Computed values

When triclinic Y$_{2}$VTe$_{5}$ (#2) is calculated with r²SCAN+rVV10, the formation energy is -1.14 eV per atom.

We ran r2SCAN on orthorhombic SrNbVO$_{6}$ (#33) and found that its formation energy is -2.95 eV per atom.

We ran r2SCAN on monoclinic Sr$_{4}$Sb$_{2}$O$_{9}$ (#14) and found that its formation energy is -2.51 eV per atom.

When orthorhombic Pt$_{3}$P$_{7}$ (#29) is calculated with r²SCAN+rVV10, the formation energy is -0.70 eV per atom.

When orthorhombic Co$_{3}$In$_{3}$P$_{4}$ (#36) (nonmagnetic calculation) is calculated with r²SCAN+rVV10, the formation energy is -0.22 eV per atom.

When orthorhombic CrSnF$_{7}$ (#20) is calculated with r²SCAN+U+rVV10, the formation energy is -2.79 eV per atom.

We ran r2SCAN on triclinic GeIr$_{2}$O$_{5}$ (#1) and found that its formation energy is -1.13 eV per atom.

When monoclinic Li$_{8}$Mn$_{3}$Si$_{4}$O$_{15}$ (#5) is calculated with r²SCAN+U, the formation energy is -2.65 eV per atom.